Computed values

PBEsol gives orthorhombic Cs4Mg2SnSi (space group Amm2) a hole mass (harmonic mean over directions) of 0.643 m_e, a shear modulus (Hill average) of 5.45 GPa, a Young's modulus (Hill average) of 14.25 GPa, a highest zone-centre vibration of the computed cell of 349.1 cm⁻¹, an energy of mixing from Cs2MgSi and Cs2MgSn in the Cmcm structure of 0.731 meV/atom and a Poisson's ratio (Hill average) of 0.307.
r2SCAN predicts that monoclinic MgBeHg8S4Se6 (space group C2) has a mean distance from Mg to its 4 nearest neighbours of 2.599 Å and a mean distance from Be to its 4 nearest neighbours of 2.272 Å.
PBEsol predicts that Rb2CaZn2S4 (space group C2/m) has a mean electron effective mass of 0.27 m_e.
r2SCAN predicts that beryllium replacing silicon (site 1 of 5) in trigonal SiC (space group P3m1) (20% Be) has a reflectance at 589 nm of 28.42 %, a refractive index at 589 nm of 1.376, an extinction coefficient at 589 nm of 1.430, a refractive index at 193 nm of 3.300 and an extinction coefficient at 193 nm of 1.020.
r2SCAN gives iron replacing copper in tetragonal WPt9Cu2 (space group P4/mmm) (1 in 8) (remark: doubtful) a net spin moment of the cell of 5.202 μB.
r2SCAN+SOC predicts that Sn substituting for As in SrRh6GeAs3 (space group P-6m2) (1 in 9) has a density of states within about 0.4 eV of the Fermi level of 0.444 states/eV per atom.
r2SCAN predicts that rhombohedral CuNi2TeO6 (space group R3) (remark: doubtful) has a largest spin moment on one atom of 1.654 μB.
PBEsol gives monoclinic HfTiN2Se (space group C2/m) a volume of 13.7 Å³/atom.
optB88-vdW gives a 2D slab of monoclinic Sn4GeSSe9 (space group Cm) (2 layers) (remark: doubtful) an electron affinity of 5.55 eV.
r2SCAN predicts that the (110) orthorhombic SrCO3 surface (space group Ama2) (5.4 Å film) has an electron affinity of 1.71 eV.
vdW-DF-cx predicts that Heusler NbRu2Al has a density of states within about 0.4 eV of the Fermi level of 0.126 states/eV per atom.
HSE06 gives As substituting for Al in Ti3AlC2 (space group P63/mmc) (1 in 8) a density of states within about 0.4 eV of the Fermi level of 0.231 states/eV per atom.